Calculated properties

AuSn(10-11) (P63/mmc) grown on Mg3Sb2(10-11) (P-3m1) by r2SCAN+rVV10 (remark: this method failed a lab check: work of separation) => W_sep 1.10 J/m2
SrBi2O4(100) (C2/m) grown on CdSe(110) (F-43m) by r2SCAN+rVV10 => W_sep 0.393 J/m2, minimum atom–atom distance between film and substrate 2.39 angstrom, interfacial dipole shift -1.78 eV
LuNbO4(110) (C2/c) grown on BaMg2Bi2(10-11) (P-3m1) by r2SCAN+rVV10 => W_sep 1.03 J/m2, minimum atom–atom distance between film and substrate 2.03 angstrom, interfacial dipole shift -1.60 eV
Mo(111) (Im-3m) grown on BaMg2As2(0001) (P-3m1) by r2SCAN+rVV10 (remark: this method failed a lab check: work of separation) => W_sep 2.61 J/m2